DFT results

1. NaAlSiS4 (No. 63): r2SCAN shifted to the HSE06 gap refractive index for 589 nm light polarised parallel to the a-axis 2.05, n (E ∥ b, λ = 589 nm) 2.15, c-axis refractive index at 589 nm 2.15
2. C22H32N2NiO10 (No. 1): r2SCAN+rVV10 shifted to the HSE06 gap refractive index at 589 nm for light polarized at 26° to a 1.60, principal refractive index at 589 nm (32° from b) 1.71, principal index of refraction at λ = 589 nm with vibration direction 35° from c 1.76
3. Na3PbF6 (sodium lead fluoride) (No. 146): r2SCAN shifted to the HSE06 gap ordinary refractive index at 589 nm 1.41, c-axis refractive index at 589 nm 1.33
4. burnt lime (CaO) (No. 63): r2SCAN shifted to the HSE06 gap refractive index for 589 nm light polarised parallel to the a-axis 1.83, n (E ∥ b, λ = 589 nm) 1.84, c-axis refractive index at 589 nm 1.82 [expt.: CaO (NaCl type, Fm-3m): refractive index 1.84 (average over various wavelengths); CaO (phase not stated): refractive index 1.837 (at 589 nm, made by fusion)]